First-principles data

## HfSi (hafnium silicide), (100)-oriented slab, roughly 10 Å in thickness, outermost Hf sites occupied by Pt
GGA-PBE results
work function: 4.82 eV

## IrO2 (P42/mnm), (001) surface, 4.7 Å film
GGA-PBEsol results
work function: 4.86 eV

## TiNbSi4 (Amm2), (010) surface, 7.0 Å film
PBE+D2 results
work function: 4.57 eV

## CoAgAl2 (P4mm), (110) surface, 9.0 Å film
GGA-PBEsol results
work function: 4.57 eV

## HfSeTe (P3m1), freestanding sheet, 3-layer
LDA results
remark: doubtful
work function: 5.11 eV

## ZrSnSe4 (P2/m), sheet, 1 layer
PBE+D3(BJ) results
work function: 5.79 eV

## ZrTiVN3 (zirconium titanium vanadium nitride) (P3m1), (11-20)-oriented surface, 7.6 Å slab
GGA-PBEsol results
work function: 3.19 eV

## hexagonal close-packed Ti, (11-20)-oriented surface, 10.3 Å slab
LDA results
work function: 3.22 eV
measured: Ti (P63/mmc): work function = 4.33 eV (clean surface in vacuum)

## 3R graphite (C), freestanding sheet, 4-layer
vdW-DF results
remark: doubtful
work function: 4.45 eV
measured: C (graphene): work function = 4.52 eV (monolayer, undoped transferred graphene film)

## NaCd (Pmmn), (010) surface, 10.5 Å film
GGA-PBEsol results
work function: 2.91 eV

## ordered GeSb2Se0.5Te3.5 (Cm), freestanding sheet, 2-layer
rVV10 results
remark: doubtful
work function: 5.34 eV

## Ni3Sn-type LaAl3 (P63/mmc), (0001) surface, 9.2 Å film
GGA-PBEsol results
work function: 3.29 eV

## ZrHfCO (R3m), (11-20)-oriented surface, 4.9 Å slab
r²SCAN results
work function: 3.44 eV

## Bi3Se4 (bismuth selenide) (R-3m), freestanding sheet, 1-layer slab
PBE+D3(BJ) results
work function: 4.52 eV

## intermetallic Hf2Au (I4/mmm), (001)-oriented surface, 11.6 Å slab
GGA-PBEsol results
work function: 4.13 eV

## Cr3Si (chromium silicide) (Fm-3m), (110)-oriented surface, 8.0 Å slab
GGA-PBEsol results
remark: doubtful
work function: 4.70 eV
measured: Cr3Si (phase not stated): work function = 3.23 eV (1400 K, thermionic emission)